tetragonal FeMn2B2 [P4/mbm, tetragonal], (101) slab, thickness t = 9.0 Å by r2SCAN (remark: doubtful) => E_vac − EF 4.2 eV
tetragonal Pd2BaP4 [I4/mmm, tetragonal], (100) slab, thickness t = 6.8 Å by r2SCAN (remark: doubtful) => E_vac − EF 4.0 eV
trigonal SnCuSb [P3m1, trigonal], (11-20) slab, thickness t = 4.0 Å by PBEsol => E_vac − EF 4.9 eV
tetragonal AuNi2Hf2 [P4/mbm, tetragonal], (100) slab, thickness t = 6.9 Å by PBEsol => E_vac − EF 3.9 eV